substitutional W on the Hf site near the interface of amorphous HfO2 on monolayer WSe2 (distance to interface 1 = 1.8 Å, in a-HfO2, O coordination number 5) was studied in HSE06+D3(BJ) (remark: one site in one model; includes a wider rearrangement of the stack; this method missed its lab check; includes rebonding), where its vertical transition level εv(0 → +1) above the monolayer WSe2 valence band maximum equals -0.02 eV, its Franck-Condon relaxation energy in charge state +1 after the vertical transition from 0 equals 1.44 eV and its ΔQ (+1/0) equals 36.0 amu^½ Å.